First-principles data

formula & case & functional & remark & shift in Hf 4f core-electron binding energy (CEBE) on going from HfF$_4$ gas (vacuum-level zero) to the solid (Fermi-level zero) [eV] \\
\hline
TiN(001)/m-HfO$_2$(010)/TiN(001) (+7.5 O/nm²) & Hf atom (bonded to 5 O at 1.99 to 2.13 Å; 2.1 Å from the defect's centre; 3.1 Å into the monoclinic HfO2(010) from the electrode's outer plane) at an O vacancy (1.6 Å into the monoclinic HfO2(010) from the electrode's outer plane) in a stack & r²SCAN ΔSCF & atoms' shifts narrowly missed their lab check; one small model of the interface; a lower structure may be missing; a final state screened by an electron from the metal, up to 1 eV under the poorly screened one; the oxide's binding energies are probably too high & -8.65 \\
W(110)/amorphous HfO$_2$/W(110) stack & Hf atom (bonded to 6 O at 2.04 to 2.25 Å; 3.1 Å into the amorphous HfO2 from the electrode's outer plane) in a stack & LAK ΔSCF on r²SCAN geometries & atoms' shifts narrowly missed their lab check; one small model of the interface; the stack has a lower, rebuilt form; the oxide's binding energies are probably too high & -8.60 \\